IrSb3O6 (C2/c), treated as non-magnetic by r2SCAN+rVV10 => mass per unit volume 8.56 g/cm³, E_coh 4.50 eV atom⁻¹, electronic DOS g(EF) 0.179 per eV per atom
Co9MnZrLu5Si2 (P3m1) by r2SCAN meta-GGA => formation enthalpy -0.3 eV atom⁻¹
OsSr3LiO6 (C2) by r2SCAN meta-GGA => B0 77 GPa
CO2 (Pa-3) by derived from diffusion Monte Carlo on cohesion (with LDA's fixed nodes) and from the RPA on formation and cohesion (on r2SCAN's orbitals) => RPA underestimate of E_coh 0.32 eV atom⁻¹
MnRhZrO5 (Cc) by r2SCAN+U => formation enthalpy -2.3 eV atom⁻¹
VLu2O5 (C2/c) by r2SCAN+U => formation enthalpy -3.4 eV atom⁻¹
CuLi2AsS4 (I-4) by r2SCAN meta-GGA => calculated energy band gap 1.5 eV
VCaO3 (P21/m) by r2SCAN meta-GGA (remark: the magnetic order is undecided) => largest local moment 0.73 μ_B, magnetisation μ0M 0.16 T, lowest energy among non-FM spin configurations, referenced to FM 0.0 meV per magnetic atom
AlMn2NiLi2O8 (P21) by r2SCAN+U => largest local moment 2.62 μ_B, magnetisation μ0M 0.00 T, lowest energy among non-FM spin configurations, referenced to FM -13 meV per magnetic atom
AlRuMnHf3O (F-43m) by r2SCAN meta-GGA => formation enthalpy -1.2 eV atom⁻¹
SnCu4Ca (F-43m) by r2SCAN meta-GGA => formation enthalpy -0.2 eV atom⁻¹
TiScMnO5 (P-1) by r2SCAN+U => mass per unit volume 4.22 g/cm³, formation energy with respect to competing phases 44 meV per atom
RbCuCoO2 (P2/c) by r2SCAN+U => mass per unit volume 4.89 g/cm³, formation energy with respect to competing phases 38 meV per atom
FeSc2Te4 (P2/m) by r2SCAN+rVV10 => mass per unit volume 5.79 g/cm³, E_coh 4.36 eV atom⁻¹, electronic DOS g(EF) 0.052 per eV per atom
calcium difluoride (I4/mmm) by r2SCAN meta-GGA => net spin moment 0.0 μB/atom
Ni2Mn3Th (P6/mmm), double counting: fixed, kelvin: 600 by r2SCAN+DMFT at 600 K with a fixed double counting => magnetic-ion PDOS normalized to the total DOS at the poorer DMFT gap edge (0 when the gap is absent or determined by a wide band) 0.00 %
InZn3N3 (P2/m) by r2SCAN meta-GGA => formation enthalpy 0.0 eV atom⁻¹
V2PdZnO6 (C2/m) by r2SCAN+U => mean atomic volume 13 Å³ per atom
ZrGaSc2MgN5 (P3m1) by HSE06 hybrid DFT => calculated min. direct gap 2.91 eV, calculated band gap including spin-orbit coupling 1.93 eV
ThVN3 (R3m) by r2SCAN meta-GGA => mean atomic volume 12 Å³ per atom
Pt3BiO4 (Pm-3n) by DFT (PBEsol) => B0 207 GPa
AgAlF5 (C2/c), (10-1) surface by r2SCAN meta-GGA => valence band maximum below the vacuum level 8.8 eV
NbRuLi2O6 (R3), (02-21)-oriented surface by r2SCAN meta-GGA (remark: may be polar) => E_surf 1.2 J/m2
HfAu2O5 (Pmn21) by r2SCAN meta-GGA => formation enthalpy -1.5 eV atom⁻¹